Computed values

Formula	System	Theory	Remark	Ground-state Bader charge of Ni [e]	Bader charge of Ni with the core hole (hole charge included) [e]
pristine NiSi(010) in the Pnma setting with b as the smallest lattice parameter	surface Ni atom (bonded to 4 Si, and to C and In of the adsorbate; 0.4 Å above the adsorbate-free surface's top heavy atom) beside intact adsorbed InMe3, 0.89 nm⁻² coverage	r²SCAN on r²SCAN+rVV10 geometries	the thin slab distorts; the surface is metastable, as it has a lower form; partly dissociated, with a bond stretched by over 18%; at best metastable, as a reacted form is lower	-0.29	0.02